Simulation summary

Compound  System  Method  Length of the new Si-Cl bond in the product (shorter of two) [Å]  Length of the new Si-Cl bond in the product (longer of two) [Å]
Si(100)-(2×1) surface with every surface dimer terminated by one H per atom  etch step (*Si)2SiCl2 + Cl2(g) → (*Si)SiCl3 + *SiCl (Cl2 breaking the Si-Si back bond; once the site has reacted with 1 HCl), 1.18 nm² cell  r2SCAN+rVV10  2.06  2.14